With r²SCAN molecular dynamics, we obtain for a recoiling C atom in SiC in P63mc (4H polytype, on one of the polytype's inequivalent sites, bonded to 4 Si, 192-atom cell at 0 K, kicked about 3° off [11-20], 36° from pointing at a bonded neighbour, on a line that passes 0.2 Å from the C atom 3.1 Å ahead, one trajectory after a recoil of 20.6 eV) a time of the highest potential energy of 59.2 fs, a distance of the struck atom from its site (at the highest potential energy) of 2.94 Å, a closest C-C approach in the cell of 1.24 Å, a closest C-Si approach in the cell of 1.37 Å and a closest Si-Si approach in the cell of 2.32 Å. With r²SCAN molecular dynamics, we obtain for a recoiling C atom in C in Fd-3m (bonded to 4 C, 184-atom cell at 0 K, kicked along [-1 -0.48 0.9], 16° from pointing at a bonded neighbour, on a line that passes 0.4 Å from the C atom 1.5 Å ahead, one trajectory after a recoil of 56.3 eV) a time of the highest potential energy of 34.6 fs, a distance of the struck atom from its site (at the highest potential energy) of 1.89 Å and a closest C-C approach in the cell of 0.87 Å.